4H-silicon carbide (P63mc), C–F defect pair (C_Si–F_C), on the hexagonal site of Si and the quasi-cubic site of C, net spin 0 μB at charge +1 and 1 μB at charge 0 by DD-r²SCAN (remark: may be a broken-symmetry spin state; the carrier changes its orbital on the way; one vibration describes it poorly; such barriers missed their lab check, and real ones can be far lower) -> non-radiative hole-capture barrier by Marcus theory, starting from charge state 0 0.59 eV